With r2SCAN, we obtain for WNiIrCo in Ama2 a density of states within about 0.4 eV of the Fermi level of 0.645 states/eV per atom, a spin polarisation near the Fermi level of -1.90 % and a largest spin moment on one atom of 1.459 μB. With r2SCAN, we obtain for neutral Kr in an interstitial position (Kr_i) in BiAgBa in P-6m2 (24-atom simulation cell) a density of states within about 0.4 eV of the Fermi level of 0.167 states/eV per atom. Calculations on RhTi3Hf2 in R-3m with GAM yield a density of states within about 0.4 eV of the Fermi level of 1.316 states/eV per atom. Calculations on In substituting for Ta in Ba2TaNbO6 in Fm-3m (1 in 4) with optB88-vdW (remark: doubtful) yield a density of states within about 0.4 eV of the Fermi level of 0.327 states/eV per atom. With r2SCAN, we obtain for Li substituting for Ag in RhAgF6 in R-3 (1 in 4) a density of states within about 0.4 eV of the Fermi level of 0.414 states/eV per atom, a spin polarisation near the Fermi level of -90.49 %, a net spin moment of the cell of 8 μB and a largest spin moment on one atom of 0.848 μB. With HSE06, we obtain for a neutral Sc vacancy (12-fold site) in Sc8Se in P-62m (27-atom cell) a density of states within about 0.4 eV of the Fermi level of 0.685 states/eV per atom. Calculations on Rh5Cr in Amm2 with r²SCAN+rVV10 yield a density of states within about 0.4 eV of the Fermi level of 1.121 states/eV per atom. Calculations on a Ru atom occupying an Ir lattice site (RuIr) (next to 6 Ir, 4 Mg and 4 Zr) in Ir3Zr2Mg in P4/mmm (1-in-12 replacement) with r²SCAN+rVV10 yield a density of states within about 0.4 eV of the Fermi level of 0.451 states/eV per atom. Calculations on Co7Pt in Fm-3m with WC yield a density of states within about 0.4 eV of the Fermi level of 1.190 states/eV per atom, a spin polarisation near the Fermi level of -63.37 % and a largest spin moment on one atom of 1.784 μB. Calculations on a Si atom occupying a C lattice site (SiC) in TlTi2C MAX phase (1-in-8 replacement) with HSE06 yield a density of states within about 0.4 eV of the Fermi level of 0.272 states/eV per atom. With r2SCAN, we obtain for Au substituting for Mg (site 2 of 3) in Mg6LaCu2 in P4/mmm (1 in 24) a density of states within about 0.4 eV of the Fermi level of 0.507 states/eV per atom. Calculations on V2NbC in Cmcm with LDA yield a density of states within about 0.4 eV of the Fermi level of 0.546 states/eV per atom. Calculations on an As atom occupying a N lattice site (AsN) (site 1 of 2) in Ta4CN3 in P-6m2 (1-in-12 replacement) with HISS yield a density of states within about 0.4 eV of the Fermi level of 0.273 states/eV per atom. With r2SCAN, we obtain for Ti6Zr2Si7Ge in Cm a density of states within about 0.4 eV of the Fermi level of 0.367 states/eV per atom. With HSE06, we obtain for a neutral Ni-on-Sb antisite defect (NiSb) (4-fold site) in Ni4PdLa2Sb3 in P-4m2 (30-atom simulation cell) a density of states within about 0.4 eV of the Fermi level of 0.531 states/eV per atom. With r²SCAN+rVV10, we obtain for a Cu atom occupying a Ni lattice site (CuNi) (6-fold site) in Ni4CaBaGe2 in P-6m2 (1-in-16 replacement) a density of states within about 0.4 eV of the Fermi level of 0.584 states/eV per atom. Calculations on an Al atom occupying a Ge lattice site (AlGe) (4-fold site) in Rh4MgSr2Ge3 in C222 (1-in-9 replacement) with HSE06 yield a density of states within about 0.4 eV of the Fermi level of 0.309 states/eV per atom. With HSE06, we obtain for Al substituting for Co (next to 6 Co, 3 Cu and 3 Ni) in Co4NiCu in R3 (1 in 16) (remark: doubtful: the cell isn't fully relaxed) a density of states within about 0.4 eV of the Fermi level of 0.222 states/eV per atom, a spin polarisation near the Fermi level of 13.13 %, a net spin moment of the cell of 33.99 μB and a largest spin moment on one atom of 2.229 μB. With r2SCAN, we obtain for a Zn atom occupying a Pt lattice site (ZnPt) (site 5 of 7) in Ag5Pt7 in Cm (1-in-21 replacement) a density of states within about 0.4 eV of the Fermi level of 0.740 states/eV per atom. With r2SCAN, we obtain for a N atom occupying an O lattice site (NO) in plutonium dioxide in Fm-3m (1-in-16 replacement) (remark: doubtful: the cells may be in different spin or electronic states, so their differences needn't come from the stated change) a density of states within about 0.4 eV of the Fermi level of 0.377 states/eV per atom. Calculations on Nb3Si2 in P4/mbm with mBEEF yield a density of states within about 0.4 eV of the Fermi level of 0.531 states/eV per atom. With r²SCAN+SOC, we obtain for a Sn atom occupying a Ge lattice site (SnGe) in Ni5GeSi in P4/mmm (1-in-4 replacement) a density of states within about 0.4 eV of the Fermi level of 0.440 states/eV per atom. Calculations on P substituting for Se (site 1 of 2) in TiPt2S2Se4 in P-3m1 (1 in 16) with HSE06+D3(BJ) yield a density of states within about 0.4 eV of the Fermi level of 0.255 states/eV per atom. With r²SCAN+D3(BJ)-ATM, we obtain for a Mg atom occupying a Ti lattice site (MgTi) in Ga6Ti in P63/mmc (1-in-6 replacement) a density of states within about 0.4 eV of the Fermi level of 0.341 states/eV per atom. Calculations on Rh5Y4Mg in P4/mmm with PBEsol yield a density of states within about 0.4 eV of the Fermi level of 0.429 states/eV per atom. With HSE06, we obtain for Ag substituting for Ru in Ru2Ni3PtAl6 in P4/mmm (1 in 8) a density of states within about 0.4 eV of the Fermi level of 0.248 states/eV per atom. With HSE06, we obtain for a neutral Y vacancy (next to 3 As and 3 Te) in Y8As3Te4Se in R-3m (32-atom cell) a density of states within about 0.4 eV of the Fermi level of 0.293 states/eV per atom. With rVV10, we obtain for an Au atom occupying a Bi lattice site (AuBi) in BiRh3Mg3 in R-3m (1-in-4 replacement) a density of states within about 0.4 eV of the Fermi level of 0.285 states/eV per atom. Calculations on a Zr atom occupying a Hf lattice site (ZrHf) (site 3 of 3) in TiHf5C6 in P4/mmm (1-in-20 replacement) with vdW-DF2 yield a density of states within about 0.4 eV of the Fermi level of 0.152 states/eV per atom. With PBEsol, we obtain for In2BiSe in C2/m a density of states within about 0.4 eV of the Fermi level of 0.363 states/eV per atom. With PBEsol, we obtain for W4MoAl2 in R-3m a density of states within about 0.4 eV of the Fermi level of 0.731 states/eV per atom and an energy of mixing from Al2W5 and Al2Mo5 in the R-3m structure of -25.60 meV/atom. Calculations on VTiZr2N4 in R3m with LDA yield a density of states within about 0.4 eV of the Fermi level of 0.523 states/eV per atom.